MgPb₄S₂Se₃ (No. 160) / DFT-HSE06 / lattice parameter along the a axis 4.193 Å / unit-cell parameter c 52.03 Å / mass per unit volume 7.258 g/cc / average distance from each atom to its closest neighbor 2.932 Å / separation of the closest pair of atoms 2.737 Å
V₅MoMn₄ (No. 123) / DFT-PBEsol / calculated energy band gap 0.00 eV
Ca₂RhPd₃Ge₄ (No. 115) / WC / electronic DOS in a window of about ±0.4 eV centered on the Fermi energy 0.459 states/eV per atom
RbNaS (P4/nmm), Cd substituting for Na, 1 in 8 / WC (remark: doubtful: it includes the strain energy of another functional's geometry) / energy of substitution 1.90 eV
PbZnS₂ (No. 156), P on the S site (P_S) (site 4 of 4), 1 in 16 / rVV10 / energy of substitution 1.27 eV
Fe₇Ni₂, slab cut parallel to the (0001) plane, about 7 Å thick ({111} on the underlying cubic axes), with Mn for the outermost Fe / optPBE-vdW / electronic DOS in a window of about ±0.2 eV centered on the Fermi energy 1.273 states/eV per atom / spin polarization near the Fermi level -63.92 % / largest atomic spin magnetic moment 3.907 Bohr magnetons
Pt5Pd (P4/mmm), (110) surface, 5.9 Å film / GAM / electronic DOS in a window of about ±0.2 eV centered on the Fermi energy 1.996 states/eV per atom
Mg₃Y₂Co₂ (No. 65), (100) face, 3.7 Å film / HISS / electronic DOS in a window of about ±0.2 eV centered on the Fermi energy 0.517 states/eV per atom / spin polarization near the Fermi level -11.57 % / largest atomic spin magnetic moment 1.763 Bohr magnetons
TaW2ReSe8 (Pmm2) / r²SCAN+D3(BJ) (remark: doubtful: the cells may be in different spin or electronic states, so their differences needn't come from the stated change) / electronic DOS in a window of about ±0.4 eV centered on the Fermi energy 0.338 states/eV per atom / Voigt–Reuss–Hill shear modulus 38.32 GPa / Hill Young's modulus EH 92.57 GPa
Sc₂PBi (No. 160), (112̄0) face, 3.7 Å film / DFT-PBEsol (remark: doubtful) / workfunction 4.07 eV
TaPt₂S₂Se₄ (No. 8), 2D slab, 2 layers / HSE06+D3(BJ) / electronic DOS in a window of about ±0.2 eV centered on the Fermi energy 0.301 states/eV per atom
Ru2Co3Ni (P3m1), (11-20) surface, 3.9 Å film / DFT-PBEsol / average distance from each atom to its closest neighbor 2.329 Å / extent of the slab's atomic coordinates along the surface normal 2.476 Å / separation of the closest pair of atoms 2.223 Å